According to DFT-HSE06, a (100)-oriented Au3Ag5 surface in No. 119 (6.1 Å slab) has a density of electronic states g(E) within roughly 0.2 eV on either side of the Fermi level of 0.299 states/eV per atom.
According to AM05, ordered Mg0.5Cd0.5Se in No. 8 has a calculated bandgap energy of 1.50 eV.
At the DFT-r2SCAN level, RuBi2 in No. 58 shows a calculated bandgap energy of 0.00 eV.
According to DFT-PBEsol, the (110) surface of Ba5Mg in P4/mmm (6.1 Å film) has an E_vac − EF of 2.42 eV.
At the DFT-PBEsol level, Sr3Pt4Zn4 in No. 12 shows a density of electronic states g(E) within roughly 0.4 eV on either side of the Fermi level of 0.350 states/eV per atom.
According to SOGGA, a (10-10)-oriented Sc3Ir2Co surface in No. 164 (11.6 Å slab) has an E_vac − EF of 3.31 eV.
According to DFT-HSE06, a (010)-oriented LaVOSe2 surface in No. 12 (7.8 Å slab) (remark: doubtful: it includes the strain energy of another functional's geometry) has a surface energy of 0.87 J m-2.
At the DFT-HSE06 level, a (0001)-oriented TaRu3 surface in No. 194 (6.5 Å slab) shows an E_vac − EF of 4.51 eV.
According to DFT-HSE06, a (110)-oriented Mg3Au2In surface in No. 26 (4.0 Å slab) has an E_vac − EF of 3.71 eV.
At the DFT-HSE06 level, a substitutional K impurity at the La site (site 3 of 3) in BaLa5Sb6 in No. 12 (1 in every 15 substituted) shows a substitutional energy of 4.20 eV.
According to DFT-r2SCAN, a substitutional Ag impurity at the Rh site in Hf3RhCu2Al3 in No. 157 (1 in every 6 substituted) has a density of electronic states g(E) within roughly 0.4 eV on either side of the Fermi level of 0.522 states/eV per atom.
According to HISS, a two-dimensional crystal of 1T-vanadium dibromide (4-layer slab) (remark: not the ground state) has a net spin moment of 1.00 μB/atom.
According to DFT-PBEsol, Ni3InBi in No. 187 has an average volume per atom of 16.0 A^3/atom.
At the MACE-MPA-0 (machine-learned potential) level, a (10-10)-oriented Ca2MgRh3 surface in No. 194 (14.2 Å slab) shows a surface energy of 1.04 J m-2.
According to DFT-r2SCAN, Tl2CO3 in C2/m has a lattice parameter along the a axis of 12.55 angstrom, a unit cell dimension b of 5.407 angstrom, a lattice parameter c of 7.578 angstrom, a mass density of 7.153 g/cc, a mean NN distance of 1.744 angstrom and a lattice angle β of the conventional cell of 122.2 deg. Experiment gives Tl2CO3 (C2/m) a density of 7.11 g/cm³ (monoclinic, 298 K).
According to DFT-r2SCAN, a (010)-oriented PdAuAg4 surface in No. 12 (8.1 Å slab) has a density of electronic states g(E) within roughly 0.2 eV on either side of the Fermi level of 0.253 states/eV per atom.
At the DFT-r2SCAN level, the (100) surface of BaAg2In2 in P4/nmm (7.2 Å film) shows a mean NN distance of 2.930 angstrom and a minimum nearest-neighbour distance of 2.680 angstrom.
According to DFT (LDA), a sheet of ZrTeS4 has an electron affinity (EA) of 5.17 eV.
At the DFT-PBEsol level, the (110) surface of CeSb in Fm-3m (13.3 Å film) shows a calculated bandgap energy of 0.00 eV. In the lab, bulk CeSb (Fm-3m) shows a band gap of 0 eV (a metal, no gap).
At the DFT (LDA) level, a substitutional Te impurity at the S site in Pt2AgS4 in No. 141 (1 in every 16 substituted) (remark: doubtful: it includes the strain energy of another functional's geometry) shows a substitutional energy of 0.51 eV.
At the r2SCAN+D3(BJ) level, a (10-10)-oriented CaZnO2 surface in No. 152 (15.7 Å slab) shows a surface energy of 1.26 J m-2.
At the r2SCAN+SOC level, a neutral Sn vacancy in Pd9Sn2Bi in P4/mmm (24-atom cell) shows a density of electronic states g(E) within roughly 0.4 eV on either side of the Fermi level of 0.570 states/eV per atom.
At the DFT (LDA) level, a (110)-oriented half-Heusler ScNiSb surface (6.4 Å slab) shows an E_vac − EF of 3.91 eV.
At the r2SCAN+SOC level, Ca2PdPtIn in No. 5 (remark: doubtful: it includes the strain energy of another functional's geometry) shows an energy of mixing ΔE_mix (reference states: Ca2Pt2In and Ca2Pd2In, both in space group C2/c) of -2.866 meV per atom.
According to DFT-HSE06, a (110)-oriented MgHN surface in No. 40 (8.8 Å slab) has a calculated direct band gap of 3.436 eV.
At the DFT-r2SCAN level, a substitutional Lu impurity at the Y site in MgYPt2P2 in No. 194 (1 in every 6 substituted) shows a substitutional energy of 0.39 eV.
At the r2SCAN+SOC level, a substitutional Ca impurity at the In site (11-fold site) in Pd2In3 in No. 164 (1 in every 18 substituted) (remark: doubtful: it includes the strain energy of another functional's geometry) shows a substitutional energy of -0.28 eV.
At the DFT (LDA) level, Cu substituting for Pt (site 1 of 4) in RuRh4Pt7 in P-3m1 (14.3% Cu) shows a density of electronic states g(E) within roughly 0.4 eV on either side of the Fermi level of 1.391 states/eV per atom.
At the MACE-MPA-0 (machine-learned potential) level, a neutral missing Co atom in Sc6RuCo in No. 139 (32-atom supercell, elemental reference states) shows a formation energy of 1.10 eV.
According to DFT-HSE06, the (010) surface of Ga3AlN2As2 in Cm (5.3 Å film) (remark: doubtful: it includes the strain energy of another functional's geometry) has a surface energy of 0.33 J m-2.
According to DFT (LDA), a neutral Se-on-Sn antisite (next to 2 S, 2 Se and 2 Te) in Sn2SSeTe2 in No. 12 (36 atoms per supercell) has a density of electronic states g(E) within roughly 0.4 eV on either side of the Fermi level of 0.309 states/eV per atom.
According to HSE12s, a two-dimensional crystal of ordered Zr0.75Ti0.25Te2 in No. 166 (2-layer slab) (remark: doubtful) has a density of electronic states g(E) within roughly 0.2 eV on either side of the Fermi level of 0.131 states/eV per atom.